[r2SCAN] AgAuZn4 in C2/m: mean Bader charge (Ag) = -0.27 e, mean Bader charge (Au) = -0.85 e, mean Bader charge (Zn) = 0.28 e
[r2SCAN] Ti5TaRu6 in Immm: states at the Fermi level per eV per atom of its element (Ti 3d) = 0.30, states at the Fermi level per eV per atom of its element (Ta 5d) = 0.25, states at the Fermi level per eV per atom of its element (Ru 4d) = 0.12
[r2SCAN] SnV4S8 in F-43m: mean Bader basin volume (Sn) = 18.5 Å³, mean Bader basin volume (V) = 9.6 Å³, mean Bader basin volume (S) = 24.0 Å³
[r2SCAN] CaYPtGa in Amm2: states at Fermi level with spin-orbit coupling = 0.65 per eV per atom
[r2SCAN] VCrAlC in P-6m2: log moment slope with log volume = 2.45, hydrostatic bulk modulus = 168 GPa; vs experiment: VCrAlC (MAX 211, P63/mmc): bulk modulus = 219 GPa (anvil cell compression)
[r2SCAN] SrSi23 in Pm-3n: plasma frequency = 1.65 eV, rms Fermi velocity = 2.93 ×10⁵ m/s, resistivity times mean free path = 57.2 ×10⁻¹⁶ Ω m²
[r2SCAN] Zr3Ag2Zn4 in P-3m1: elastic constant (C11) = 191 GPa, elastic constant (C12) = 78.2 GPa, elastic constant (C13) = 64.8 GPa, elastic constant (C33) = 214 GPa, elastic constant (C44) = 21.0 GPa, elastic constant (C14) = 23.5 GPa
[r2SCAN+rVV10 shifted to the HSE06 gap] Mg4MnSe5 in I-4: refractive index at long wavelengths = 2.13, electronic permittivity = 4.52, refractive index at 589 nm = 2.21, birefringence at long wavelengths = 0.000, birefringence at 589 nm = 0.001, Abbe number = 17
[r2SCAN] LaY2P3 in Immm: plasma frequency = 1.07 eV, rms Fermi velocity = 4.31 ×10⁵ m/s, resistivity times mean free path = 194 ×10⁻¹⁶ Ω m², lowest plasma frequency = 1.05 eV, highest plasma frequency = 1.08 eV, resistivity times mean free path along best axis = 191 ×10⁻¹⁶ Ω m²
[r2SCAN] La2Al3 in Cmce: states at the Fermi level per eV per atom of its element (La 5d) = 0.90, states at the Fermi level per eV per atom of its element (La 4f) = 0.088, states at the Fermi level per eV per atom of its element (Al 3p) = 0.36
[r2SCAN+rVV10] C8H16CuN4O2 in P-1: distance to the next valence band of its spin = 0.78 eV
[r2SCAN+U] PbMnO(BO3) in Pnma: energy above hull = 0.0 meV/atom, density = 6.40 g/cm³, formation energy with spin-orbit coupling = -2.081 eV/atom
[GW (G₀W₀@r2SCAN)] NaInSe2 in R-3m: computed least direct gap = 2.46 eV, quasiparticle weight at valence top = 0.76, quasiparticle weight at conduction bottom = 0.80, computed band gap with spin-orbit coupling = 2.23 eV, computed least direct gap with spin-orbit coupling = 2.34 eV
[r2SCAN] LuPa2O6 in Immm: permittivity at 633 nm (ε1) = 4.2, permittivity at 633 nm (ε2) = 0.20
[r2SCAN+rVV10] LiIn2Br3 in Pnma: electrons per atom (filled shells, In 5s) = 1.9, band centre from the valence band top (filled shells, In 5s) = -2.56 eV, electrons per atom (filled shells, In 5p) = 0.9, electrons per atom (filled shells, Br 4p) = 5.5, band centre from the valence band top (filled shells, Br 4p) = -2.65 eV
[r2SCAN+U] LiCaCeCl6 in P-31c: magnetisation = 0.049 T